First-principles data

AgBi (Cmcm) was studied in r²SCAN, where its volume per atom equals 24.5 A^3/atom.
C4H5IN2O (P-1) was studied in LDA, where its calculated band gap equals 3.24 eV.